DFT results

DFT-LDA gives BiInSb₂Te₆ in #5 (ordering with Imm2 symmetry, 42% of pairs unlike) a mean density of states in a window of roughly ±0.4 eV centred on EF of 0.444 states/eV per atom. DFT (PBEsol) gives ReSnTeS₂Se in #8 (biaxially strained by +1.5% in the (010) plane) a mean density of states in a window of roughly ±0.4 eV centred on EF of 0.419 states/eV per atom, a strain-induced change in total energy of 2.572 meV/atom and an average in-plane stress (tensile positive) of 1.168 GPa. SOGGA predicts that Sn4Zn2S3Se3 in C2/m (at 6 GPa) has a mean density of states in a window of roughly ±0.4 eV centred on EF of 0.197 states/eV per atom. DFT (PBEsol) gives Fe₂Al₃Si in #227 a mean density of states in a window of roughly ±0.4 eV centred on EF of 0.597 states/eV per atom. mBEEF predicts that MgRhF₆ in #147 has a mean density of states in a window of roughly ±0.4 eV centred on EF of 0.745 states/eV per atom, a spin polarization P close to the Fermi level of -18.42 % and a largest local magnetic moment (spin contribution) of 0.628 Bohr magnetons. r2SCAN meta-GGA predicts that CoAg₇ in #139 has a mean density of states in a window of roughly ±0.4 eV centred on EF of 0.302 states/eV per atom, a Voigt–Reuss–Hill shear modulus of 27.15 GPa, a Young's modulus E in the Hill approximation of 75.15 GPa, a largest local magnetic moment (spin contribution) of 2.065 Bohr magnetons, a Poisson's ratio from the Hill-averaged bulk and shear moduli of 0.384 and a longitudinal wave speed cL in a polycrystal of 3.776 km/s. HSE06 hybrid DFT gives Zr₃As₄ in #220 (under uniaxial strain of -1.6% in the [001] direction) a mean density of states in a window of roughly ±0.4 eV centred on EF of 0.142 states/eV per atom. SCAN+rVV10 gives HfPt₃Se₅Te₃ in #156 a mean density of states in a window of roughly ±0.4 eV centred on EF of 0.276 states/eV per atom.